First-principles data

Compound & System & Functional & Remark & Result \\
\hline
rearranged form of bare monoclinic HfO2(001), then modified (added HCl: 5.7 per nm²) & recoil ejection of HfCl from the surface, HfCl given 15.44 eV along the outward surface normal as one unit, bound by 5 Hf-O and 1 Hf-Cl bonds, Hf 2.21 Å beneath the top atom, 1.06 nm² cell, T = 0 K, one MD run, leaving fragment counted as the kicked atoms and any ligands that stayed on them, without those that detached & r2SCAN molecular dynamics & may be off, as the trajectory didn't conserve energy well & kinetic energy of the departing fragment along the surface normal at t = 14.8 fs 13.31 eV; kinetic energy of the departing fragment along the surface normal at t = 29.8 fs 10.61 eV; kinetic energy of the departing fragment along the surface normal at t = 46.3 fs 8.49 eV; kinetic energy of the departing fragment along the surface normal at t = 65.8 fs 6.29 eV; kinetic energy of the departing fragment along the surface normal at t = 89.49 fs 4.01 eV; kinetic energy of the departing fragment along the surface normal at t = 117.97 fs 2.59 eV \\
rearranged form of amorphous InGaZnO4 with OH, then modified (OH replaced by F: 3.4 per nm²) & recoil ejection of InF from the surface, kick along the outward normal to the group InF as a whole, which has 4 In-O and 1 In-F bonds to the surface and whose In lies 1.99 Å below the highest atom, 1.16 nm² cell at 0 K, one trajectory after a recoil of 8.959 eV, the departing fragment being the kicked atoms with any ligands that hung on them, less any that have broken away & r2SCAN molecular dynamics & may be off, as the trajectory didn't conserve energy well; a learned potential made the glass & kinetic energy of the departing fragment along the surface normal at t = 14.8 fs 7.88 eV; kinetic energy of the departing fragment along the surface normal at t = 31.3 fs 6.11 eV; kinetic energy of the departing fragment along the surface normal at t = 47.8 fs 4.70 eV; kinetic energy of the departing fragment along the surface normal at t = 70.3 fs 3.05 eV; kinetic energy of the departing fragment along the surface normal at t = 95.8 fs 1.90 eV; kinetic energy of the departing fragment along the surface normal at t = 133.3 fs 0.74 eV \\
Br/Al(111) at a coverage of 4.8 atoms/nm² & recoil ejection of Br from the surface, kick along the outward normal to the Br atom, which has 1 Br-Al bond to the surface and is outermost, 0.83 nm² cell at 0 K, one trajectory after a recoil of 3.912 eV, the departing fragment being the kicked atoms with any ligands that hung on them, less any that have broken away & r2SCAN molecular dynamics & - & kinetic energy of the departing fragment along the surface normal at t = 194 fs 0.39 eV; kinetic energy of the departing fragment along the surface normal at t = 271.92 fs 0.14 eV \\
Si(111):H (1 H per top Si) + 5.2 HCl/nm² & recoil ejection of SiCl3 from the surface, kick along the outward normal to the group SiCl3 as a whole, which has 1 Si-Si bond to the surface and whose Si lies 1.72 Å below the highest atom, 1.15 nm² cell at 0 K, one trajectory after a recoil of 6.102 eV, the departing fragment being the kicked atoms with any ligands that hung on them, less any that have broken away & r2SCAN molecular dynamics & - & kinetic energy of the departing fragment along the surface normal at t = 18.39 fs 5.69 eV; kinetic energy of the departing fragment along the surface normal at t = 35.99 fs 4.91 eV; kinetic energy of the departing fragment along the surface normal at t = 55.79 fs 3.99 eV; kinetic energy of the departing fragment along the surface normal at t = 77.79 fs 3.03 eV; kinetic energy of the departing fragment along the surface normal at t = 104.19 fs 2.06 eV; kinetic energy of the departing fragment along the surface normal at t = 137.19 fs 1.14 eV \\
initially bare α-Al2O3(0001), then modified (O replaced by 2 F: 5.1 per nm²) & recoil ejection of AlF from the surface, kick along the outward normal to the group AlF as a whole with ligands that it shared with its neighbours, which has 2 Al-O, 2 Al-F and 1 F-Al bonds to the surface and whose Al lies 1.70 Å below the highest atom, 1.37 nm² cell at 0 K, one trajectory after a recoil of 16.07 eV, the departing fragment being the kicked atoms with any ligands that hung on them, less any that have broken away & r2SCAN molecular dynamics & - & kinetic energy of the departing fragment along the surface normal at t = 76.22 fs 2.91 eV; kinetic energy of the departing fragment along the surface normal at t = 92.31 fs 1.93 eV; kinetic energy of the departing fragment along the surface normal at t = 114.27 fs 0.70 eV; kinetic energy of the departing fragment along the surface normal at t = 153.56 fs 0.78 eV \\
fluorinated rutile GeO2(110), with 5.6 terminal F and 5.6 bridging F per nm² & recoil ejection of GeF from the surface, kick along the outward normal to the group GeF as a whole with ligands that it shared with its neighbours, which has 4 Ge-O, 1 Ge-F and 1 F-Ge bonds to the surface and whose Ge lies 1.96 Å below the highest atom, 1.07 nm² cell at 0 K, one trajectory after a recoil of 18.0 eV, the departing fragment being the kicked atoms with any ligands that hung on them, less any that have broken away & r2SCAN molecular dynamics & - & kinetic energy of the departing fragment along the surface normal at t = 8.77 fs 15.29 eV; kinetic energy of the departing fragment along the surface normal at t = 18.69 fs 11.18 eV; kinetic energy of the departing fragment along the surface normal at t = 30.06 fs 8.32 eV; kinetic energy of the departing fragment along the surface normal at t = 42.26 fs 6.00 eV; kinetic energy of the departing fragment along the surface normal at t = 57.77 fs 3.95 eV; kinetic energy of the departing fragment along the surface normal at t = 79.45 fs 2.14 eV \\